Calculated properties

We ran DFT (PBEsol) on rock-salt AgCl (110) (9.6 Å slab) and found that its VBM depth below vacuum is 5.47 eV. As measured, AgCl (Fm-3m) has an ionisation energy of 7.55 eV (UPS).

When NbYLa2O7 (#40) is calculated with DFT (PBE), the formation energy per atom is -3.36 eV atom⁻¹.